Simulation summary

r2SCAN meta-GGA gives monoclinic Ba2SrCaO4 (P2/m) (shear strain of +1.8% between the [100] and [010] directions) a computed minimum direct band gap of 2.766 eV.

GGA-PBEsol gives ferroelectric LiTaO3 (R3c) (+3% uniaxial strain along [0001], other dimensions held) an E_strain of 7.746 meV/atom and a uniaxial stress (tension positive) of 7.739 GPa.

GGA-PBEsol predicts that orthorhombic BaGeF4 (Amm2) has a formation enthalpy of -2.95 eV/atom.

GGA-PBEsol gives orthorhombic La2PtAu (Amm2) a ρ(300 K) of 26.5 μΩ·cm.

vdW-DF-C09 gives rhombohedral CsBiS2 (R-3m) (remark: without LO-TO splitting) a highest-frequency Γ mode without LO–TO splitting of 251 cm-1.

PET-OMAD-S (machine-learned potential) gives tetragonal Sr2CaSbCl3 (P4/mmm) a bulk elastic modulus of 31 GPa.

HSE06 hybrid DFT predicts that cubic Nb3CrC4 (Pm-3m) (-1% (001) biaxial strain) has a N(E) within ~0.2 eV of E_F of 0.248 states/eV per atom, a spin polarization near E_F of -18.78 %, a maximum site-projected spin moment of 2.477 μB, an E_strain of 4.876 meV/atom and an average in-plane stress (σ_xx + σ_yy)/2 (tensile > 0) of -7.566 GPa.

LDA+U predicts that rhombohedral PdO2 (R-3m) has a hole effective mass (harmonic mean over directions) of 8.612 mₑ.

rVV10 gives Ta2CSe2 (R-3m) a volume of 17.9 Å^3/atom.

HSE06 hybrid DFT gives BaSr2NiS4 (C2/c) (remark: not the ground state) a volume of 26.4 Å^3/atom.

PET-OMat-S (machine-learned potential) gives cubic TaCoCu4 (F-43m) a G_H of 71.27 GPa, a Young's modulus (Voigt–Reuss–Hill average) of 188.8 GPa, a single-crystal elastic constant C11 of 286.2 GPa, a single-crystal elastic constant C12 of 125.3 GPa, a single-crystal elastic constant C44 of 65.73 GPa and a VRH Poisson's ratio of 0.324.

PBEsol+SOC predicts that MoSi2-type Au2Al has a N(E) within ~0.2 eV of E_F of 0.243 states/eV per atom and a mean Fermi speed of 11.03 10⁵ m/s.